| Compound | Space group | System | Method | Result |
|---|---|---|---|---|
| VCo3Be2 | Pmma | double counting: fixed, bands: r2scan, kelvin: 600 | r2SCAN+DMFT at 600 K with a fixed double counting, paramagnetic | band gap of the paramagnetic state from DMFT 0.0 eV; DMFT mass renormalization 1.33; electronic specific heat coefficient γ per formula unit from dynamical mean-field theory 3.4 mJ/(mol K²); largest long-time local moment (z component, paramagnetic DMFT) 0.09 μB; largest instantaneous local magnetic moment along one axis from DMFT 1.77 μB |
| rhombohedral Ru$_8$CrTi$_3$Zr$_{12}$O$_4$ | R$\bar{3}$m | double counting: fixed, bands: r2scan, kelvin: 600 | r2SCAN+DMFT at 600 K with a fixed double counting, paramagnetic | band gap of the paramagnetic state from DMFT 0.0 eV; long-time μ$_{loc}$ (DMFT) 2.21 μB; DMFT instantaneous local magnetic moment 2.85 μB |